DFT results

## the reaction Zr(N(CH3)2)2* → Zr(CH3NCH2)(N(CH3)2)* + H* on Si-terminated ZrSi2(021) (axes c < a < b)
RPBE//rev-vdW-DF2 results
remark: this method puts whole depositions too far uphill
reaction energy with each species adsorbed separately: -0.16 eV